Task: estimate the r²SCAN result for a vacancy of Si next to interstitial O in 4H-SiC (P63mc) (on the hexagonal site of Si, net spin 0 μB at charge 0 and 1 μB at charge -1) (remark: the same atoms are lower as another defect; the spin is unsure; may be a broken-symmetry spin state; such values missed their lab check).
Answer: ΔE_rel at q = 0, initial geometry q = -1 0.47 eV, Huang–Rhys factor in charge state 0, starting from the geometry of charge state -1 9.6, effective phonon energy ħΩ in charge state 0, along the 0/-1 configuration coordinate 43 meV, ΔE_rel at q = -1, initial geometry q = 0 0.28 eV, Huang–Rhys factor in charge state -1, starting from the geometry of charge state 0 6.4 and effective phonon energy ħΩ in charge state -1, along the 0/-1 configuration coordinate 33 meV